Simulation summary

r2SCAN+SOC predicts that tetragonal AsPd₄ (P-42₁c) has a density of states within about 0.2 eV of the Fermi level of 0.543 states/eV per atom.
PBEsol predicts that monoclinic Ag₃Cu₃Sb₂Sn₂ (Pm) has an energy of formation of 0.1 eV/atom.
PBEsol predicts that monoclinic ordered Sn₀.₅Ge₀.₂₅Si₀.₂₅ (P2₁/m) has a lowest optical phonon at the zone centre (negative if imaginary) of 41.77 cm⁻¹.
PBEsol predicts that the (11-20) facet of trigonal Co₂N (dicobalt nitride) (P-31m) (4.6 Å film) has a net moment of 0.4 μB/atom.
TM predicts that Co_Nb in double perovskite strontium aluminum niobate (1 in 4) (remark: doubtful) has a theoretical widest gap near the Fermi level of 1.248 eV.
r2SCAN gives the (100) tetragonal AsCr₂ surface (P4/nmm) (10.5 Å film) a net moment of 1.7 μB/atom.
r2SCAN predicts that neutral Scᵢ in monoclinic CO₅Sc₅ (C2/m) (33-atom cell, from the pure elements) has a defect formation energy of -0.7 eV.
PET-OMAD-S (machine-learned potential) gives the (100) monoclinic ordered Cd₀.₄Zn₀.₆S₀.₂Se₀.₈ surface (C2) (9.1 Å film) a surface energy of 0.7 J/m2.
PBEsol+DMFT gives orthorhombic Co₅Ga₃ (Cmmm) a largest lasting moment of a d shell in the paramagnet of 1.712 μB and a largest instantaneous moment of a d shell of 1.915 μB.
r2SCAN+SOC predicts that hexagonal LuPtSn (P-62m) has a density of states within about 0.2 eV of the Fermi level of 0.293 states/eV per atom.
r2SCAN gives a neutral Ti-on-Al antisite in Ti2CuAl3 (P63/mmc) (36-atom cell) a mean outward shift of the defect site's first shell of neighbours of 0.003 Å and a largest shift of a host atom of 0.053 Å.
r2SCAN gives Sb substituting for Sn in SrIn2SnO6 (R3) (1 in 4) (remark: doubtful) a substitution energy of 1.5 eV.
HSE12s predicts that the (100) surface of K2CdSnS4 (I-42m) (15.4 Å film) (remark: doubtful: it includes the strain energy of another functional's geometry) has a surface energy of 0.2 J/m2.
PBEsol predicts that cubic ordered Hf₀.₂₅Zr₀.₇₅RuCo₄ (P-43m) has a volume of 12 Å³/atom.
r2SCAN gives tetragonal ordered Cs₁.₅Rb₀.₅PdH₄ (P-4) a bulk modulus of 13 GPa.
PBEsol gives a (010) surface slab of Cs₄O₄Ru (about 13 Å thick (on the ordered crystal's own axes)) an ionization energy of 2.8 eV.
WC gives the (11-20) surface of BeCdZnTe3 (P3m1) (4.3 Å film) an ionization energy of 5.6 eV.
LDA+U predicts that the (110) cubic AuSnTm surface (F-43m) (4.7 Å film) has a theoretical band gap of 0.0 eV.
r2SCAN+D3(BJ) gives Bi_Sn (next to 6 S) in trigonal NbS₃SeSn (P3m1) (1 in 6) a substitution energy of 1.6 eV.
r2SCAN predicts that the (110) tetragonal Au₅ScY₄ surface (P4/mmm) (7.4 Å film) has a mean distance to the nearest neighbour of 2.954 Å, a distance between the film's outermost nuclei of 5.082 Å and a shortest distance between two atoms of 2.774 Å.
PBEsol predicts that the (010) surface of Sc6Te3SeS2 (C2/m) (5.8 Å film) has a work function of 3.2 eV.
PBEsol predicts that the (010) monoclinic GaPSbSr₂ surface (P2₁/m) (4.4 Å film) has an ionization energy of 3.6 eV.
HSE06 gives neutral V_S (site 2 of 3) in monoclinic ordered ZnS₀.₅Se₀.₅ (Cm) (36-atom cell, from the pure elements) a defect formation energy of 4.0 eV.
BEEF-vdW predicts that orthorhombic Au₄TiZn₃ (Cmmm) has a density of states within about 0.4 eV of the Fermi level of 0.516 states/eV per atom.
r2SCAN gives the (001) tetragonal CHf₅N₄ surface (I4/mmm) (11.3 Å film) a mean distance to the nearest neighbour of 2.214 Å, a distance between the film's outermost nuclei of 9.208 Å and a shortest distance between two atoms of 2.136 Å.
MACE-MPA-0 (machine-learned potential) predicts that the (11-20) hexagonal IORb₃ surface (P6₃/mmc) (7.7 Å film) has a surface energy of 0.1 J/m2.
PBEsol+D3(BJ) gives the (001) monoclinic AgBS₂ surface (C2/c) (11.6 Å film) an ionization energy of 5.9 eV.
HSE06 predicts that the (10-10) trigonal AuBi₂Ni surface (P-3m1) (15.0 Å film) (remark: doubtful: it includes the strain energy of another functional's geometry) has a surface energy of 0.5 J/m2.
WC predicts that X1-lutetium orthosilicate (remark: doubtful: it includes the strain energy of another functional's geometry) has an energy of formation of -3.5 eV/atom.
SCAN+rVV10 gives Sb substituting for Te in Mg2TeCl2 (R-3m) (1 in 7) (remark: doubtful: it includes the strain energy of another functional's geometry) a substitution energy of 1.8 eV.
HSE06 gives the (010) monoclinic BBrCl₄Sc₄ surface (C2/m) (7.1 Å film) (remark: doubtful) a theoretical band gap of 0.3 eV.
PBEsol gives Si_Ge in orthorhombic GeHf₃Ru₄ (Pmmm) (1 in 4) a substitution energy of -0.5 eV.